Simulation summary

Q: What does r²SCAN give for a neutral Rh vacancy (site 1 of 2) in Sc4FeRh3 (I4/mmm) (simulation box of 32 atoms)?
A: The mean outward shift of the defect site's first shell of neighbours is -0.015 Å and the largest shift of a host atom is 0.040 Å.

Q: What does r²SCAN give for a neutral Mn vacancy in MnFeSi2 (P21) (32-atom cell)?
A: The mean outward shift of the defect site's first shell of neighbours is -0.061 Å and the largest shift of a host atom is 0.196 Å.

Task: estimate the r²SCAN result for a neutral C vacancy in Ta3NbC2N2 (P-6m2) (simulation box of 32 atoms).
Answer: mean outward shift of the defect site's first shell of neighbours 0.046 Å and largest shift of a host atom 0.050 Å

Task: estimate the r²SCAN result for a neutral In vacancy in Hf3InN (Cmcm) (simulation box of 30 atoms).
Answer: mean outward shift of the defect site's first shell of neighbours -0.040 Å and largest shift of a host atom 0.091 Å